Calculated properties

Q: What does HSE06+D3(BJ) give for C16H11ClO (space group P1)?
A: The calculated E$_{gap}$ is 3.05 eV.

Task: estimate the OFR2 result for Ba2Pt4GeSb3 (space group P-4m2) (remark: doubtful).
Answer: D(E) averaged from about 0.2 eV below to about 0.2 eV above E$_{F}$ 0.561 states/eV per atom

Task: estimate the PBEsol+DMFT result for the tantalum chromium boride TaCr$_{2}$B$_{4}$ (space group #71).
Answer: calculated E$_{gap}$ 0.00 eV

Task: estimate the MACE-MPA-0 (machine-learned potential) result for the Ce-Re-In compound CeReIn$_{5}$ (space group #123).
Answer: lowest Γ-point phonon frequency excluding acoustic modes (imaginary reported as negative) 65.60 cm^-1

Task: estimate the r2SCAN+D4 result for C$_{5}$H$_{7}$N$_{11}$O$_{6}$ (space group #2) (pressure: 2 GPa) (remark: doubtful).
Answer: directional harmonic mean hole mass ⟨1/m$_{h}$*⟩⁻¹ 8.957 m₀

Q: What does HLE17 give for CrSeBr (space group #12)?
A: The net spin moment is 1.00 μ_B/atom.

Q: What does PET-MAD-S 1.6 (machine-learned potential) give for the zirconium niobium oxide ZrNbO$_{4}$ (space group #166) (under uniaxial strain of +2% in the [0001] direction)?
A: The total energy per atom referenced to zero strain is 3.061 meV atom⁻¹ and the axial stress under uniaxial loading (tensile positive) is 4.521 GPa.

Q: What does HISS give for Zn$_{3}$BeN$_{2}$O (space group #123) (remark: doubtful)?
A: The calculated E$_{gap}$ is 0.67 eV.

Q: What does HSE give for the Li-Ta-Rh-Tl compound LiTaRhTl (space group #216)?
A: The conduction-band effective mass is 2.51 m₀.

Task: estimate the OFR2 result for InAl$_{4}$P$_{2}$As$_{3}$ (space group #44).
Answer: average volume per atom 22.6 A^3/atom

Q: What does r²SCAN give for the aluminum niobium carbide Al$_{4}$Nb$_{3}$C$_{6}$ (space group #166)?
A: The D(E) averaged from about 0.4 eV below to about 0.4 eV above E$_{F}$ is 0.236 states/eV per atom.

Task: estimate the vdW-DF2 result for Ni2NbGe2 (space group I4/mmm).
Answer: D(E) averaged from about 0.2 eV below to about 0.2 eV above E$_{F}$ 0.690 states/eV per atom